Calculated properties

Within ωB97M-V/C-PCM//B3LYP-D4 with no outer waters, [Cu(H₂O)₄]⁺(aq) + C₃H₃N₂⁻(aq) ⇌ [Cu(C₃H₄N₂)(OH)](aq) + 3 H₂O (ligand, in any protonation state: pyrazole) (remark: the same calculation in ωB97M-V/SMD missed its lab check) is found to have a log10 K_assoc at T = 25 °C of 17.1.
Within harmonic transition-state theory on RPBE//rev-vdW-DF2, the reaction Ru(CH2CHCHCH2)(PhEt)* → Ru(cyclo[C(CHCH3)CHCHCHCHCH])(CH2CHCHCH2)* + H* on Ru(0001) precovered with 1.3 PhEt per nm² (1.59 nm² cell, PhEt: ethylbenzene) (remark: may be too fast, as any rise to the separated fragments isn't counted; the reactant is unbound in this method, so this means little) is found to have a log10(kf/s⁻¹) at 200 °C of 6.5, a log10(kf/s⁻¹) at 300 °C of 7.6 and a log10(kf/s⁻¹) at 400 °C of 8.4.
the gas-phase dissociative ionization e⁻ + HfCl(NMe2) → Hf(NMe2)⁺ + Cl + 2 e⁻ was studied in ωB97M-V//ωB97X-D3(BJ) (remark: not checked against measurements; the spin-orbit correction may lower a closed shell slightly too much), where its thermodynamic threshold energy at 0 K equals 11.13 eV.
gaseous CrO2F2 (name: difluorodioxochromium) was studied in ωB97M-V without VV10//ωB97X-D3(BJ) (remark: not checked against measurements), where its static isotropic electronic polarizability α_iso equals 5.68 Å^3.
Within transition-state theory on rev-vdW-DF2//r2SCAN+rVV10, the reaction O-H* + Hf(NMe2)4 → O-Hf(NMe2)3* + HNMe2 (Hf(NMe2)4 = tetrakis(dimethylamido)hafnium) at a full inhibitor layer of 2,2,6,6-tetramethyl-3,5-heptanedione (enol) (bound by Hthd + OH* → C11H19O2* + H2O; 1.7 per nm²) on amorphous HfO₂ surface with an OH density of 6.7 nm⁻² (1.19 nm² surface unit cell, gas-phase pressure of 10 Pa) (remark: not checked against measurements; a surface atom is drawn up, over an unknown barrier; an unconfirmed saddle; one patch of a glass that a learned potential made; with estimated vibrations) is found to have a log10(net TOF / s⁻¹) at 150 °C, without competing reactions of -23.2, a log10(net TOF / s⁻¹) at 250 °C, without competing reactions of -19.8 and a log10(net TOF / s⁻¹) at 350 °C, without competing reactions of -17.5.
An S atom (in a molecule with no bond to the surface; bonded to H and C; accepting an H bond from O) of intact adsorbed HexSH on α-cristobalite SiO₂(101) surface with 4.9 single silanol groups per nm² (coverage = 0.61/nm2) was studied in r2SCAN on r2SCAN+rVV10 geometries, where its ground-state Bader charge of S equals -0.07 e, its final-state partial charge on S from Bader analysis, including the charge of the core hole equals -0.04 e and its extra electrons in the adsorbate's Bader volumes with the core hole relative to the ground state (overestimate of charge transfer) equals 0.10.
Within transition-state theory with Eckart tunneling on ωB97M-V//ωB97X-D3(BJ), the gas-phase reaction MoO2Br2 + SiF(OSiH3)3 → MoO(OSi(OSiH3)3)Br2F (second reactant: a molecular model of a fluoride; surface modeled: silica) (remark: not checked against measurements; part of the path wasn't followed, so the barrier may be higher) is found to have a high-pressure-limit log₁₀(reaction efficiency per collision) at 100 °C of -19.0, a high-pressure-limit log₁₀(reaction efficiency per collision) at 200 °C of -16.5, a high-pressure-limit log₁₀(reaction efficiency per collision) at 300 °C of -14.9 and a high-pressure-limit log₁₀(reaction efficiency per collision) at 400 °C of -13.7.
Within r2SCAN + T-matrix and Boltzmann transport, a hafnium-for-carbon substitution in 4H-SiC (4H polytype, hexagonal C site, charge state +2, Hf relaxed off-center, resembling a vacancy-interstitial pair, free-carrier scattering neglected, defect concentration 1×10²⁰ cm⁻³) (remark: this method missed its lab check on dopants that give free carriers; the defect's scattering is probably a little low) is found to have a mean phonon-defect scattering rate at 2 THz (force-constant perturbation only) of 0.46 ns⁻¹, a mean phonon-defect scattering rate at 3 THz (force-constant perturbation only) of 2.7 ns⁻¹, a mean phonon-defect scattering rate at 4 THz (force-constant perturbation only) of 11 ns⁻¹, a mean phonon-defect scattering rate at 6 THz (force-constant perturbation only) of 150 ns⁻¹, a mean phonon-defect scattering rate at 8 THz (force-constant perturbation only) of 250 ns⁻¹ and a mean phonon-defect scattering rate at 12 THz (force-constant perturbation only) of 230 ns⁻¹.
The reaction MoO2(acac)2 → MoO(acac)2* + O* (MoO2(acac)2 = bis(acetylacetonato)dioxomolybdenum) on clean W(110) (slab cell with a surface area of 1.48 nm²) was studied in rev-vdW-DF2//r2SCAN+rVV10 (remark: not checked against measurements; a structure isn't fully relaxed; other bonds change too), where its energy change from isolated reactants to adsorbed products, surface annealed equals -6.20 eV.
Within r2SCAN-D4//ωB97X-D3(BJ), the gas-phase dissociative electron attachment e⁻ + ZnMe(dmp) → Zn(dmp)⁻ (rearranged) + CH3 (dmp: 3-dimethylaminopropyl) (remark: not checked against measurements) is found to have a thermodynamic threshold energy at 0 K of 2.52 eV.
Within HSE06 + transition-state theory with r2SCAN prefactors, oxygen vacancy (V_O) in a-In₂O₃ (180-atom supercell, sample 6) (remark: a learned potential made the glass; not checked against measurements; the highest saddle's energy is only estimated; corrected for the glass's own relaxation) is found to have a log10 diffusion coefficient (cm²/s) of the defect with charge +2 at T = 100 °C of -15.9, a log10 diffusion coefficient (cm²/s) of the defect with charge +2 at T = 200 °C of -12.7, a log10 diffusion coefficient (cm²/s) of the defect with charge +2 at T = 300 °C of -10.7 and a log10 diffusion coefficient (cm²/s) of the defect with charge +2 at T = 400 °C of -9.4.
Within optB88-vdW//rev-vdW-DF2, IrO(EtCp) adsorbed on Ir(111) (remark: the same calculation in rev-vdW-DF2 missed its lab check) is found to have an E_f (vs. Ir(s), CH₄(g), H₂O(g), H₂(g)) of 6.49 eV.
polar orthorhombic (Pca21) HfO2 with B on 6.25% of the cation sites and compensating vacancies on 1.56% of the O sites (stress-free, one quasi-random Hf30B2O63 cell, uniform polarization reversal through the tetragonal structure) was studied in HSE06 on r2SCAN+rVV10 geometries (remark: not checked against measurements; the tetragonal structure is distorted), where its transition-state energy for polarization switching, relative to the initial polar state equals 76.3 meV per formula unit.
Within LC-ωPBE-D3(BJ)/SMD//B3LYP-D4, the cleavage of the Si–Si bond in the Si cluster model Si(OH)F₂-SiH₃ by aqueous F⁻ (associative alternative to the lowest reaction path identified, at 1 M etchant with 3 more explicit waters) (remark: this method missed its lab check) is found to have an activation free energy at 25 °C (largest rise from the reactants or any earlier minimum) of 91.3 kJ/mol.
Within r2SCAN+rVV10, BCl₃ on hydroxylated β-Ga₂O₃(010) (5.8 terminal and 5.8 bridging OH per nm²) (adsorbed without dissociation, 0.73/nm²) (remark: a bond of the surface opens) is found to have a shortest interfacial B-O bond, adsorbate B to substrate O of 1.40 Å, a d_min(H···Cl) for O-H···Cl hydrogen bonds donated by the surface of 1.98 Å and a largest-magnitude change in B-Cl bond length on adsorption (signed) of 0.174 Å.
Within RPBE//rev-vdW-DF2, the reaction CH2NH* → CHNH* + H* on Al/Ni-terminated NiAl(110) (remark: not checked against measurements) is found to have a reaction energy at infinite separation of the adsorbed species of 0.05 eV.
A magnesium-for-beryllium substitution in wurtzite BeO (q = -2, defect density 1×10²⁰ cm⁻³, without phonon-carrier scattering, orientational average) was studied in PBEsol (partly with r2SCAN force constants) + T-matrix and Boltzmann transport (remark: the same calculation in r2SCAN missed its lab check on dopants that give free carriers; the defect's scattering is probably a little low), where its phonon heat conductivity at a temperature of 200 K equals 115 W/m·K, its phonon heat conductivity at a temperature of 400 K equals 87.4 W/m·K and its phonon heat conductivity at a temperature of 600 K equals 70.5 W/m·K.
Within r2SCAN with semicore states, an O atom (bonded to 1 In and 2 Ga at 1.83 to 2.23 Å) in low-density non-crystalline InGaZnO₄ (mass density 5.53 g/cm³) (melt-quench model no. 8, without defects) (remark: such values missed their lab check; a learned potential made the glass) is found to have a ¹⁷O quadrupolar coupling constant C_Q of 5.68 MHz.
Within r2SCAN, an O atom (bonded to 2 Ga and 1 Zn; 3.98 Å from the defect) at interstitial H (charge -1; as H on metal; nearest metals Zn at 1.6 Å, Zn at 1.7 Å, Zn at 2.4 Å, Zn at 2.8 Å and Ga at 3.5 Å) in amorphous Ga-Zn oxide (Ga:Zn = 2:1) (remark: such values missed their lab check; a learned potential made the glass; usually not the lowest form at this charge; includes a lasting rearrangement of the glass) is found to have a ¹⁷O quadrupolar coupling constant C_Q of -4.69 MHz and an asymmetry ηQ of the quadrupole coupling tensor of 0.82.
Substitutional bismuth in cubic Cu (#225) was studied in PBEsol + defect scattering theory, where its dilute-limit defect resistivity per at.% equals 4.32 μΩ cm per at.%.
A gain peak (mostly the antisymmetric C-H stretch of CH3 bonded to Si) in the infrared difference spectrum (after less before, reacting groups only, field normal to the surface, 20 cm-1 line width) of the step Si-H* + SiMe3Cl → Si-SiMe3* + HCl on Si(100)-(2×1)-H phase with all dimers doubly occupied as H–Si–Si–H (A_cell = 1.2 nm²) was studied in r2SCAN+rVV10 (remark: not checked against measurements; this method's intensities are noisy on Si and Ge, and weak ones by twofold or more; the product may have lower forms), where its IR intensity gain per cell, expressed as a single line of equal peak height equals 12 km/mol.
the gas-phase dissociative electron attachment e⁻ + SnHEt2 → SnEt2 + H⁻ was studied in r2SCAN-D4//ωB97X-D3(BJ) (remark: not checked against measurements), where its thermodynamic threshold energy at 0 K equals 1.41 eV.
The oxygen self-interstitial paired with hydrogen in an interstitial position in alpha-Al₂O₃ (#167) (charge +1, C1 symmetry, local vibrational mode: the 3rd highest of 4, a bend or wag of H across its bond to O) was studied in RPBE at r2SCAN's lattice, where its harmonic frequency calculated in the 80-atom host supercell with one k-point equals 1197 cm-1.
tetragonal WSi₂ (#139) (C11b, compression ∥ [001], all other σij = 0) was studied in RPBE (remark: past the first instability in r2SCAN), where its compressive true stress σ_true at 18% compressive strain equals 154.4 GPa, its compressive true stress σ_true at 20% compressive strain equals 184.9 GPa, its compressive true stress σ_true at 22% compressive strain equals 223.9 GPa, its compressive true stress σ_true at 24% compressive strain equals 265.5 GPa, its compressive true stress σ_true at 26% compressive strain equals 317.6 GPa and its compressive true stress σ_true at 28% compressive strain equals 374.0 GPa.
A cobalt-for-zirconium substitution in m-ZrO₂ (net magnetization 5 μB (q = 0), 4 μB (q = -1)) was studied in DD-r2SCAN (remark: from an extrapolated curve; such values missed their lab check), where its energy released on relaxing charge state 0 from the equilibrium geometry of charge state -1 to its own equals 1.23 eV and its Huang–Rhys factor for lattice relaxation after the charge-state change -1 → 0, evaluated in charge state 0 equals 33.
Within PBE0-D3(BJ)//ωB97X-D3(BJ), the gas-phase dissociative electron attachment e⁻ + Cr(CO)5 → Cr(CO)4⁻ + CO (remark: not checked against measurements) is found to have a thermodynamic threshold energy at 0 K of -0.03 eV.
the aqueous cleavage of the Si-Si bond of Si(GeH3)(SiH3)(OH)-SiH3 (a cluster model of SiGe) by OH⁻ (3 further explicit waters, etchant at 1 mol/L, associative path) was studied in ωB97M-V/SMD//B3LYP-D4 (remark: this method missed its lab check; the change with temperature is unreliable), where its activation free energy at 80 °C (largest rise from the reactants or any earlier minimum) equals 56.0 kJ/mol and its log10 of the Eyring rate constant per bond (s⁻¹) at 80 °C and 1 M etchant equals 4.6.
the reaction RuCp2* → Ru(Cp)* + (Cp)* on Al-terminated RuAl(100) was studied in RPBE//rev-vdW-DF2 (remark: this method puts whole depositions too far uphill), where its reaction energy at infinite separation of the adsorbed species equals -1.48 eV.
Within r2SCAN, La on Zr's site in a stack of orthorhombic Hf0.5Zr0.5O2 between W(001) electrodes with 6.0 more O per nm² (in orthorhombic Hf₀.₅Zr₀.₅O₂, 8.0 Å from the outermost electrode plane at interface 1, site coordinated by 7 O, areal density 7.5×10¹³ cm⁻²) (remark: one site in one model; not checked against measurements) is found to have a formation energy at the electrode Fermi level, referenced to dhcp La and hcp Zr of 0.82 eV.
an extra K atom in amorphous sp²-bonded BN (charge +1, mean over cells) was studied in HSE06 on r2SCAN geometries (remark: not checked against measurements; the glass is a bond-switching model; the guest binds to a flaw of the glass in some cells; may be too low, as a lower state was found; a saddle is unconfirmed; a lower path may be missing), where its Em for migration 10 Å away from the lowest-energy site equals 3.38 eV.
anatase TiO₂:Hf (2 Hf_Ti per 8 f.u.) (single SQS, zero stress, space group C2/m) was studied in r2SCAN+rVV10 (remark: not checked against measurements), where its shortest cell length equals 3.822 Å, its middle value of the three lattice constants equals 3.827 Å, its longest unit-cell edge equals 9.818 Å, its unit-cell volume per formula unit (V/Z) equals 35.90 Å^3 and its largest displacement magnitude u_max from ideal positions equals 0.14 Å.
an isolated O⁰–Ne⁰ atom pair (lowest-lying state found, central collision (b = 0), energy in the centre-of-mass frame) was studied in scalar-relativistic LDA (remark: not checked against measurements), where its apsis of the collision at 1 eV equals 1.667 Å, its apsis of the collision at 3 eV equals 1.351 Å, its apsis of the collision at 10 eV equals 1.043 Å, its apsis of the collision at 30 eV equals 0.830 Å, its apsis of the collision at 100 eV equals 0.623 Å and its apsis of the collision at 300 eV equals 0.4496 Å.